Simulation summary

According to PBEsol, Ag₂AsSbSe₄ (space group No. 74) has a formation enthalpy of -0.13 eV/atom.
At the r2SCAN+D3(BJ) level, C4H4TlI3N2 (space group P-1) (+0.75% uniaxial strain along [010]) shows a lattice parameter along the a axis of 7.406 Å, a unit cell dimension b of 9.579 Å, a unit-cell parameter c of 9.614 Å, a calculated density of 3.791 g cm⁻³, an average nearest-neighbor distance of 1.571 Å and a minimum first-shell coordination distance d_min of N of 1.330 Å.
At the PET-OMat-S (machine-learned potential) level, CoNi₂PtSi₄ (space group No. 25) (remark: without LO-TO splitting) shows an ω_max(Γ) of 414 1/cm.
According to r2SCAN, O₄TiV (space group No. 119) (-0.75% biaxial strain in the (001) plane) has a lattice parameter along the a axis of 3.725 Å, a unit-cell parameter c of 9.568 Å, a calculated density of 4.073 g cm⁻³, an average nearest-neighbor distance of 1.907 Å, a minimum first-shell coordination distance d_min of Ti of 1.914 Å and a longest Ti bond length in the first coordination shell of 2.016 Å.